When Bi substituting for Ti in ilmenite NiTiO3 (R-3) (1 in 8) is calculated with HSE (remark: not the ground state), the theoretical widest DOS gap near the Fermi level EF is 1.615 eV, the theoretical E_LUMO − E_HOMO is 1.170 eV, the total spin moment ms of the cell is 15 Bohr magnetons and the highest spin moment of any atom is 1.711 Bohr magnetons.

When a (100)-oriented surface of SnGeSi4 (I-4m2) (hydrogen-terminated film, 8.0 Å thick) is calculated with HSE, the E_vac − E_CBM is 3.30 eV.

When Mn_Mg (next to 4 Ir, 4 Li and 6 Mg) in Li2MgIr (P-43m) (site fraction 1/8) is calculated with HSE, the DOS within ~0.4 eV of EF is 0.264 states/eV per atom, the spin polarisation near the Fermi level is 1.75 %, the total spin moment ms of the cell is 4.497 Bohr magnetons and the highest spin moment of any atom is 4.298 Bohr magnetons.

When In_Sn (6-fold site) in LaRuSn3 (I4mm) (site fraction 1/15) is calculated with HSEsol, the DOS within ~0.4 eV of EF is 0.332 states/eV per atom.